Calculated properties

DFT (r2SCAN) run on Rh boundary self-diffusion along the Σ5 (310)[001] symmetrical tilt GB in fcc Rh (remark: this method missed its lab check) finished: V_Rh formation energy = 1.35 eV, Rh self-interstitial formation energy = 1.10 eV
DFT (PBEsol) run on Rh self-diffusion along the coincidence interface of Rh(111) with Al-terminated α-Al2O3(0001), matched at 3:1 surface cells, rotated by 30°, Al2O3 strained by -2.2% and -2.2% (remark: the same calculation in r2SCAN missed its lab check; an idealized interface; the cell's two interfaces act on each other across the thin layer) finished: V_Rh formation energy = 1.11 eV, Rh self-interstitial formation energy = 3.33 eV